First-principles data

| crystal | space group | system | method | CBM depth below vacuum [eV] |
|---|---|---|---|---|
| As1 P1 Te3 | C2/m, monoclinic | two-dimensional (2D) nanosheet, 1-layer | HSE06@PBE | 3.95 |
| Bi1 Ta1 Te4 | Pmn21, orthorhombic | (1 0 0) facet, slab thickness = 5.8 Å | PBEsol | 4.46 |
| Mg2 O3 Zn1 | C2/m, monoclinic | (0 1 0) facet, slab thickness = 13.6 Å | PBE+D3(BJ) | 3.75 |
| SnSe2 | - | neutral Sn vacancy in a sheet, 36-atom cell | HSE06 | 5.88 |
| Cl2 Cs1 Rb1 | P4/mmm, tetragonal | (1 1 0) facet, slab thickness = 6.7 Å | PBEsol | 1.14 |
| c-Si | - | (1 1 1) facet, 6.3 Å thick hydrogen-passivated film | PBE | 3.51 |
| MgZn3O4 | Cm | (010) surface, 4.9 Å film | HSE06@PBE | 3.75 |
| Ge2 Sb2 Te5 | Cm, monoclinic | (0 1 0) facet, slab thickness = 6.0 Å | r²SCAN | 3.81 |